DFT results

compound & space group & theory & result \\
\hline
Sc3Ru2In3 & P-62m, no. 189 & r2SCAN & imaginary dielectric function ε2 (interband only) at 0.5 eV 116; imaginary dielectric function ε2 (interband only) at 0.75 eV 75; imaginary dielectric function ε2 (interband only) at 1 eV 45; imaginary dielectric function ε2 (interband only) at 1.25 eV 26; imaginary dielectric function ε2 (interband only) at 1.5 eV 21; imaginary dielectric function ε2 (interband only) at 2 eV 15 \\
Mg8PdGa2 & C2/m & r2SCAN & imaginary dielectric function ε2 (interband only) at 0.5 eV 73; imaginary dielectric function ε2 (interband only) at 0.75 eV 44; imaginary dielectric function ε2 (interband only) at 1 eV 41; imaginary dielectric function ε2 (interband only) at 1.25 eV 43; imaginary dielectric function ε2 (interband only) at 1.5 eV 49; imaginary dielectric function ε2 (interband only) at 2 eV 30 \\
MgPd4Bi & C2/m, no. 12 & r2SCAN & imaginary dielectric function ε2 (interband only) at 3 eV 9.9; imaginary dielectric function ε2 (interband only) at 5 eV 5.7 \\
Cu5InSi & P4/mmm, no. 123 & r2SCAN & imaginary dielectric function ε2 (interband only) at 0.5 eV 48; imaginary dielectric function ε2 (interband only) at 0.75 eV 26; imaginary dielectric function ε2 (interband only) at 1 eV 12; imaginary dielectric function ε2 (interband only) at 1.25 eV 9.8; imaginary dielectric function ε2 (interband only) at 1.5 eV 7.9; imaginary dielectric function ε2 (interband only) at 2 eV 7.2 \\
YCu2ZnGa & Imm2, no. 44 & r2SCAN & imaginary dielectric function ε2 (interband only) at 3 eV 8.1; imaginary dielectric function ε2 (interband only) at 5 eV 7.7 \\
Ta3VMo2 & P4/mmm, no. 123 & r2SCAN & imaginary dielectric function ε2 (interband only) at 3 eV 20; imaginary dielectric function ε2 (interband only) at 5 eV 17 \\
AgCuGe2Te4 & Fmm2 & r2SCAN+rVV10 & imaginary dielectric function ε2 (interband only) at 0.5 eV 6.8; imaginary dielectric function ε2 (interband only) at 0.75 eV 6.0; imaginary dielectric function ε2 (interband only) at 1 eV 7.2; imaginary dielectric function ε2 (interband only) at 1.25 eV 8.0; imaginary dielectric function ε2 (interband only) at 1.5 eV 7.4; imaginary dielectric function ε2 (interband only) at 2 eV 6.1 \\
La8RhZn2 & C2/m, no. 12 & r2SCAN & imaginary dielectric function ε2 (interband only) at 3 eV 11; imaginary dielectric function ε2 (interband only) at 5 eV 4.9 \\
Y3Ru2Ge & P4/mmm, no. 123 & r2SCAN & imaginary dielectric function ε2 (interband only) at 3 eV 13; imaginary dielectric function ε2 (interband only) at 5 eV 8.1 \\
ScCoPtAl & F-43m, no. 216 & r2SCAN & imaginary dielectric function ε2 (interband only) at 0.5 eV 40; imaginary dielectric function ε2 (interband only) at 0.75 eV 10; imaginary dielectric function ε2 (interband only) at 1 eV 7.9; imaginary dielectric function ε2 (interband only) at 1.25 eV 20; imaginary dielectric function ε2 (interband only) at 1.5 eV 22; imaginary dielectric function ε2 (interband only) at 2 eV 16 \\
ScTiIn2 & P4/mmm, no. 123 & r2SCAN & imaginary dielectric function ε2 (interband only) at 3 eV 15; imaginary dielectric function ε2 (interband only) at 5 eV 13 \\
Y2PdGa6 & P-3m1, no. 164 & r2SCAN & imaginary dielectric function ε2 (interband only) at 3 eV 14; imaginary dielectric function ε2 (interband only) at 5 eV 8.3 \\